{"compound": "WS₂ doped to 10^20.5 cm⁻³ with tantalum, grown at 600 °C in 10^−3.5 bar of hydrogen with the anion chemical potential a fraction 0.3 of the way from the anion-poor to the anion-rich limit, and subsequently annealed at 425 °C", "method": "r2SCAN", "remark": "hydrogen from H2 or its compound with the anion, whichever gives it the lower chemical potential", "log10 of the p-type carrier density in 1/cm³": 20.50, "dopant supersaturation [eV]": 0.0355}
{"compound": "TiN: the TiN(001) surface with 1 N, 1 O and 2 H added, structure cc9ded", "method": "PBEsol", "ΔE vs. initial structure [eV]": -0.43}